Calculated properties

Q: What does r2SCAN+rVV10 give for C3H10Cl2N2O4 [P-1, #2]?
A: The ∂E_g/∂p is 60.3 meV/GPa, the calculated bandgap volume deformation potential α_V is -1.02 eV, the calculated volume deformation potential of the minimum direct band gap is -1.08 eV and the modulus of hydrostatic compression is 16.9 GPa.

Task: estimate the r2SCAN + SOC result for Mg3PtH6 [Cmc2_1, #36].
Answer: spin-splitting energy ΔE (VB) 78 meV, valence-band spin-splitting strength α_v 0.96 eV Å, conduction-band spin splitting 50 meV and coefficient α of the linear-in-k spin splitting in the conduction band 0.35 eV Å

Q: What does r²SCAN give for double perovskite Ca3TeO6?
A: The ΔE(VB1–VB2) is 0.00 eV.

Q: What does r²SCAN give for Y3Pd4Sn [Pm, #6]?
A: The bare conduction-electron plasma energy E_p is 3.39 eV, the minimum Drude plasma frequency over polarization directions is 2.73 eV, the energy of the lowest-lying plasmon is 11.26 eV, the LSPR quality factor −ε′/ε″ (λ = 633 nm) is 0.24, the solar absorptance at zero transmittance is 43 % and the visible light transmittance of a 10 nm film is 34 %.